First-principles data

Formula, Functional, Remark, Result
"loss of one Cl atom from adsorbed AlBrCl₃ to the surface, forming AlBrCl₂* and Cl*, on Al-terminated Al₃Ta(110)", harmonic transition-state theory on rev-vdW-DF2, this method missed its lab check on barriers, "log10 of the forward rate constant in s⁻¹ (200 °C) 12.0; log10 of the forward rate constant in s⁻¹ (300 °C) 12.1; log10 of the forward rate constant in s⁻¹ (400 °C) 12.1; log10 of the backward rate constant in s⁻¹ (300 °C, per site at unit coverages) 10.1"
"loss of one Cl atom from adsorbed SiClI to the Co/Si-terminated CoSi(100) surface, leaving SiI* and Cl*", harmonic transition-state theory on RPBE//rev-vdW-DF2, -, "log10 of the forward rate constant in s⁻¹ (200 °C) 10.0; log10 of the forward rate constant in s⁻¹ (300 °C) 10.4; log10 of the forward rate constant in s⁻¹ (400 °C) 10.7; log10 of the backward rate constant in s⁻¹ (300 °C, per site at unit coverages) 9.3"
"loss of one Cl atom from adsorbed AlClI₂ to the Al/Co-terminated CoAl(110) surface, leaving AlI₂* and Cl*", harmonic transition-state theory on rev-vdW-DF2, this method missed its lab check on barriers; an adsorbate has partly split, log10 of the forward rate constant in s⁻¹ (200 °C) 1.9; log10 of the forward rate constant in s⁻¹ (300 °C) 3.8; log10 of the forward rate constant in s⁻¹ (400 °C) 5.2
"H loss from cyclo[CH₂CH₂CH₂CH₂CH₂CH]* to the surface, giving cyclo[CH₂CH₂CH₂CH₂CHCH]* + H*, on Ir(211)", harmonic transition-state theory on rev-vdW-DF2, this method missed its lab check on barriers, "log10 of the forward rate constant in s⁻¹ (200 °C) 11.4; log10 of the forward rate constant in s⁻¹ (300 °C) 11.7; log10 of the forward rate constant in s⁻¹ (400 °C) 11.9; log10 of the backward rate constant in s⁻¹ (300 °C, per site at unit coverages) 4.3"
CH₃CH₂O* → CH₃CHO* + H* on Rh(111), harmonic transition-state theory on r2SCAN+rVV10//rev-vdW-DF2, the same calculation in rev-vdW-DF2 missed its lab check on barriers; the slab's lower magnetic state isn't used, "log10 of the forward rate constant in s⁻¹ (200 °C) 8.2; log10 of the forward rate constant in s⁻¹ (300 °C) 9.0; log10 of the forward rate constant in s⁻¹ (400 °C) 9.6; log10 of the backward rate constant in s⁻¹ (300 °C, per site at unit coverages) 6.3"
the reaction MoH* → Mo* + H* on Mo(111), harmonic transition-state theory on RPBE//rev-vdW-DF2, -, "log10 of the forward rate constant in s⁻¹ (200 °C) 10.5; log10 of the forward rate constant in s⁻¹ (300 °C) 11.0; log10 of the forward rate constant in s⁻¹ (400 °C) 11.3; log10 of the backward rate constant in s⁻¹ (300 °C, per site at unit coverages) 11.4"
the reaction MoO2(NH)Br2* + H* → MoO2(NH)Br* + HBr* on Mo/N-terminated β-Mo2N(001), harmonic transition-state theory on rev-vdW-DF2, "this method missed its lab check on barriers; close to its periodic image, so may depend on the cell's size; only an estimate, as no saddle converged", "log10 of the forward rate constant in s⁻¹ (200 °C, per site at unit coverages) -3.6; log10 of the forward rate constant in s⁻¹ (300 °C, per site at unit coverages) -0.5; log10 of the forward rate constant in s⁻¹ (400 °C, per site at unit coverages) 1.7"
the reaction cyclo[CH(SiCl3)CHCHCHCH]* → cyclo[CH(SiCl2)CHCHCHCH]* + Cl* on Ru/Si-terminated CsCl-type RuSi(110), harmonic transition-state theory on r2SCAN+rVV10//rev-vdW-DF2, the same calculation in rev-vdW-DF2 missed its lab check on barriers; DFT didn't follow the whole path, "log10 of the forward rate constant in s⁻¹ (200 °C) -3.0; log10 of the forward rate constant in s⁻¹ (300 °C) -0.2; log10 of the forward rate constant in s⁻¹ (400 °C) 1.8; log10 of the backward rate constant in s⁻¹ (300 °C, per site at unit coverages) -7.1; log10 of the reaction probability per collision from the gas (300 °C) -6.2"
the reaction WOI2* → WI2* + O* on W(110), harmonic transition-state theory on rev-vdW-DF2, this method missed its lab check on barriers; further bonds break past the saddle, log10 of the forward rate constant in s⁻¹ (200 °C) 3.9; log10 of the forward rate constant in s⁻¹ (300 °C) 5.3; log10 of the forward rate constant in s⁻¹ (400 °C) 6.3
surface reaction Al(N(CH₃)₂)2I(ads) → Al(N(CH₃)₂)2(ads) + I(ads) on θ-CuAl₂(001) with Al termination, harmonic transition-state theory on RPBE//rev-vdW-DF2, -, "log10 of the forward rate constant in s⁻¹ (200 °C) 5.0; log10 of the forward rate constant in s⁻¹ (300 °C) 6.4; log10 of the forward rate constant in s⁻¹ (400 °C) 7.3; log10 of the backward rate constant in s⁻¹ (300 °C, per site at unit coverages) 7.3; log10 of the reaction probability per collision from the gas (300 °C) -3.0"
reaction Al(CH3CH(CH2)CH3)(CH3CH(CH3)O)* → Al(CH3CH(CH2)CH3)* + CH3CH(CH3)O* on Al-terminated Al3Ti(110), harmonic transition-state theory on RPBE//rev-vdW-DF2, the saddle has no imaginary mode on a rigid slab, "log10 of the forward rate constant in s⁻¹ (200 °C) 4.3; log10 of the forward rate constant in s⁻¹ (300 °C) 5.7; log10 of the forward rate constant in s⁻¹ (400 °C) 6.7; log10 of the backward rate constant in s⁻¹ (300 °C, per site at unit coverages) 7.4"
"loss of one H atom from adsorbed AlH₃ to the Al/Ir-terminated IrAl(110) surface, leaving AlH₂* and H*", harmonic transition-state theory on RPBE//rev-vdW-DF2, a bond is so stretched that an adsorbate may be little more than its pieces, "log10 of the forward rate constant in s⁻¹ (200 °C) 12.3; log10 of the forward rate constant in s⁻¹ (300 °C) 12.5; log10 of the forward rate constant in s⁻¹ (400 °C) 12.6; log10 of the backward rate constant in s⁻¹ (300 °C, per site at unit coverages) 10.0"
bond cleavage in TaBr₃* yielding TaBr₂* + Br* on ε-TaN(10-11) terminated by N atoms, harmonic transition-state theory on r2SCAN+rVV10//rev-vdW-DF2, the same calculation in rev-vdW-DF2 missed its lab check on barriers, "log10 of the forward rate constant in s⁻¹ (200 °C) 10.7; log10 of the forward rate constant in s⁻¹ (300 °C) 11.0; log10 of the forward rate constant in s⁻¹ (400 °C) 11.3; log10 of the backward rate constant in s⁻¹ (300 °C, per site at unit coverages) 7.3"
Si₂H₆(a) + I(a) → SiH₃SiH₂(a) + HI(a) on tetragonal MoSi₂(112) (Si-terminated), harmonic transition-state theory on optB88-vdW//rev-vdW-DF2, the same calculation in rev-vdW-DF2 missed its lab check on barriers, "log10 of the forward rate constant in s⁻¹ (200 °C, per site at unit coverages) 0.5; log10 of the forward rate constant in s⁻¹ (300 °C, per site at unit coverages) 2.5; log10 of the forward rate constant in s⁻¹ (400 °C, per site at unit coverages) 3.9; log10 of the backward rate constant in s⁻¹ (300 °C, per site at unit coverages) 8.1"
the reaction SiHN(CH3)2* → N(CH3)2* + SiH* on Ni/Si-terminated NiSi(111), harmonic transition-state theory on optB88-vdW//rev-vdW-DF2, the same calculation in rev-vdW-DF2 missed its lab check on barriers, "log10 of the forward rate constant in s⁻¹ (200 °C) 11.4; log10 of the forward rate constant in s⁻¹ (300 °C) 11.8; log10 of the forward rate constant in s⁻¹ (400 °C) 12.0; log10 of the backward rate constant in s⁻¹ (300 °C, per site at unit coverages) 6.4"
*TiI₄ + *H → *TiI₃ + *HI on the mixed N/Ti-terminated TiN(100) surface, harmonic transition-state theory on optB88-vdW//rev-vdW-DF2, "the same calculation in rev-vdW-DF2 missed its lab check on barriers; an adsorbed state has a lower form, perhaps behind a barrier; a lower path, on which other bonds change too, may exist; DFT didn't follow the whole path", "log10 of the forward rate constant in s⁻¹ (200 °C, per site at unit coverages) 6.3; log10 of the forward rate constant in s⁻¹ (300 °C, per site at unit coverages) 7.3; log10 of the forward rate constant in s⁻¹ (400 °C, per site at unit coverages) 7.9"
scission of surface-bound CHOH into surface-bound CH and OH on the Co/Si termination of CoSi₂(110), harmonic transition-state theory on optB88-vdW//rev-vdW-DF2, the same calculation in rev-vdW-DF2 missed its lab check on barriers, "log10 of the forward rate constant in s⁻¹ (200 °C) 6.3; log10 of the forward rate constant in s⁻¹ (300 °C) 7.4; log10 of the forward rate constant in s⁻¹ (400 °C) 8.2; log10 of the backward rate constant in s⁻¹ (300 °C, per site at unit coverages) -4.2"
CF₂C(O)CC(CF₃)O* → CF₃C(O)CC(CF)O* + F* on Cu(111), harmonic transition-state theory on RPBE//rev-vdW-DF2, -, "log10 of the forward rate constant in s⁻¹ (200 °C) 3.8; log10 of the forward rate constant in s⁻¹ (300 °C) 5.4; log10 of the forward rate constant in s⁻¹ (400 °C) 6.6; log10 of the backward rate constant in s⁻¹ (300 °C, per site at unit coverages) 6.4"
reaction SiH₃CH₂CHCH₂* → CH₂CHCH₂* + SiH₃* on Si-terminated MnP-type RhSi(011) (axes b < a < c), harmonic transition-state theory on optB88-vdW//rev-vdW-DF2, the same calculation in rev-vdW-DF2 missed its lab check on barriers; it probably has a faster way to split, "log10 of the forward rate constant in s⁻¹ (200 °C) -4.3; log10 of the forward rate constant in s⁻¹ (300 °C) -1.2; log10 of the forward rate constant in s⁻¹ (400 °C) 1.1; log10 of the backward rate constant in s⁻¹ (300 °C, per site at unit coverages) -8.6; log10 of the reaction probability per collision from the gas (300 °C) -10.3"
reaction Al(CH3)(Cp)* → Al(CH3)* + (Cp)* on Al-terminated RuAl(100), harmonic transition-state theory on optB88-vdW//rev-vdW-DF2, the same calculation in rev-vdW-DF2 missed its lab check on barriers, "log10 of the forward rate constant in s⁻¹ (200 °C) 8.4; log10 of the forward rate constant in s⁻¹ (300 °C) 9.4; log10 of the forward rate constant in s⁻¹ (400 °C) 10.1; log10 of the backward rate constant in s⁻¹ (300 °C, per site at unit coverages) 11.1"
CCO* → C2* + O* on Ru(10-15), harmonic transition-state theory on rev-vdW-DF2, this method missed its lab check on barriers, "log10 of the forward rate constant in s⁻¹ (200 °C) 1.3; log10 of the forward rate constant in s⁻¹ (300 °C) 3.4; log10 of the forward rate constant in s⁻¹ (400 °C) 4.9; log10 of the backward rate constant in s⁻¹ (300 °C, per site at unit coverages) -5.3"
the reaction Al(CH3)* → Al* + CH3* on Al/Ni-terminated NiAl(110), harmonic transition-state theory on rev-vdW-DF2, this method missed its lab check on barriers, "log10 of the forward rate constant in s⁻¹ (200 °C) -3.4; log10 of the forward rate constant in s⁻¹ (300 °C) -0.7; log10 of the forward rate constant in s⁻¹ (400 °C) 1.2; log10 of the backward rate constant in s⁻¹ (300 °C, per site at unit coverages) 11.3"
"loss of one H atom from adsorbed CH₂C to the Al/Sc-terminated Al₃Sc(111) surface, leaving CHC* and H*", harmonic transition-state theory on r2SCAN+rVV10//rev-vdW-DF2, the same calculation in rev-vdW-DF2 missed its lab check on barriers, "log10 of the forward rate constant in s⁻¹ (200 °C) 3.8; log10 of the forward rate constant in s⁻¹ (300 °C) 5.4; log10 of the forward rate constant in s⁻¹ (400 °C) 6.6; log10 of the backward rate constant in s⁻¹ (300 °C, per site at unit coverages) 5.0"
dissociation of adsorbed CH₃CCH₃ into CH₃CCH₂* and H* on Si-terminated C54 TiSi₂(111), harmonic transition-state theory on optB88-vdW//rev-vdW-DF2, the same calculation in rev-vdW-DF2 missed its lab check on barriers, "log10 of the forward rate constant in s⁻¹ (200 °C) 8.7; log10 of the forward rate constant in s⁻¹ (300 °C) 9.4; log10 of the forward rate constant in s⁻¹ (400 °C) 9.8; log10 of the backward rate constant in s⁻¹ (300 °C, per site at unit coverages) 7.0"